Calculated properties

Q: What does r²SCAN+SOC give for rhombohedral CaInSeS (space group R3m, No. 160)?
A: The volume per atom is 24.7 Å³/atom.

Q: What does PET-OMat-S (machine-learned potential) give for tetragonal NdRuAsO (space group P4/nmm, No. 129)?
A: The volume per atom is 17.7 Å³/atom.